formula	system	functional	remark	result
α-W(110) on top of hexagonal TiSe(10-10)	-	r2SCAN+rVV10	-	work of separation 2.75 J/m²; shortest distance across 2.55 Å; contact potential 1.03 eV
rhombohedral Ti5Al2C3(0001) on top of tetragonal Ga2AsP(100) [zincblende (110)]	-	r2SCAN+rVV10	-	shortest distance across 2.40 Å; interface dipole 0.36 eV
crystalline HfN on top of ZrO2	-	r2SCAN with HSE06 band edges	a learned potential made the glass; doubtful	hole barrier 4.312 eV
cubic Mg3NF3(100) covered by cubic Si(100)	-	r2SCAN+rVV10 with HSE06 band edges	-	valence offset (film less substrate) 3.03 eV; conduction offset (film less substrate) -1.33 eV
tetragonal Mo3B2(110) on top of cubic La(110)	-	r2SCAN+rVV10	-	work of separation 3.67 J/m²; shortest distance across 2.52 Å; contact potential 2.19 eV
Fd-3m C(111) on Pnna BiNbO4(110)	-	r2SCAN+rVV10	-	shortest distance across 1.39 Å
NiAl(110) on Pt2Si(100) (ThH2 structure)	-	r2SCAN+rVV10	this method failed its lab check	work of separation 3.39 J/m²; work of adhesion (at most twice the metal's surface energy) 3.39 J/m²; contact angle 46 degrees
monoclinic ScAl3N4(010) [wurtzite (11-20)] covered by hexagonal MoSe2(0001)	-	r2SCAN+rVV10 with HSE06 band edges	-	valence offset (film less substrate) 0.81 eV; conduction offset (film less substrate) -2.83 eV
crystalline IrTc on top of ZrO2, interfacial oxygen 7 nm⁻²	-	r2SCAN meta-GGA	a learned potential made the glass; this method failed its lab check	effective work function 5.391 eV
Y2C on an AlGaN2(0001) substrate	-	r2SCAN with HSE06 band edges	this method failed its lab check	electron barrier 1.55 eV; hole barrier 2.64 eV
orthorhombic K2S3(110) on top of trigonal Hf2N2S(0001)	-	r2SCAN+rVV10	-	work of separation 0.54 J/m²; shortest distance across 2.61 Å; interface dipole -1.61 eV
substitutional Mg on the Ga site at the Pt(001)/GaN(0001) interface	0.71 x 10^14 cm^-2	r2SCAN meta-GGA	the reference site may not be converged; an idealized interface; this method failed its lab check on Si and Ge	segregation energy (from the interior of GaN) -0.47 eV
In(101) deposited on AlF3(01−12) (rhombohedral trifluoride structure)	-	r2SCAN+rVV10	-	spacing 2.57 Å
MoRh3 on a 4H-SiC(0001) substrate	-	r2SCAN with HSE06 band edges	this method failed its lab check	electron barrier 1.98 eV; hole barrier 1.16 eV
Fm-3m ErSb(100) on P4mm BaTiO3(100)	-	r2SCAN+rVV10	-	shortest distance across 2.10 Å; interface dipole -0.11 eV
Ho0.9Hf0.1O1.55 on a GaN substrate	-	r2SCAN meta-GGA	a learned potential made the glass	insulator density 8.480 g/cm³; insulator's optical permittivity 3.798
hexagonal close-packed Lu(10-10) on top of tetragonal BaAu2O4(100)	-	r2SCAN+rVV10	this method failed a lab check: work of separation	work of separation 7.75 J/m²
B1 NaI(100) on top of rhombohedral Y6WO12(11-20)	-	r2SCAN+rVV10	-	work of separation 0.69 J/m²; shortest distance across 2.30 Å; interface dipole 1.48 eV
tetragonal LaOF(001) on top of fcc Cu(100)	-	r2SCAN+rVV10	this method missed its lab check	static permittivity of the film along the normal 10.7
cubic CsPbF3(110) covered by cubic Sc2O3(110)	-	r2SCAN+rVV10 with HSE06 band edges	-	valence offset (film less substrate) -1.58 eV
lanthanum impurity on the Ti site at the C49 TiSi2(131)/Si(111) interface	1.3 x 10^14 cm^-2	r2SCAN meta-GGA	an idealized interface; this method failed its lab check	energy relative to the main interface site (in place of Ti, in the first atomic layer of C49-TiSi2) 0.00 eV; energy relative to the main interface site (in place of Ti, in the interior of C49-TiSi2) 3.45 eV
interface of CoSi2(111) on Si(111), type A	-	HSE06 hybrid DFT	an idealized interface; the same calculation in r2SCAN failed its lab check	electron barrier 0.30 eV; hole barrier 0.86 eV
Pm-3m BaMoO3(100) on Fd-3m C(100)	-	r2SCAN+rVV10	-	shortest distance across 1.90 Å
trigonal Si3N4(10-10) covered by tetragonal AlGaAs2(112) [zincblende (110)]	-	r2SCAN+rVV10 with HSE06 band edges	-	valence offset (film less substrate) 2.86 eV; conduction offset (film less substrate) -1.53 eV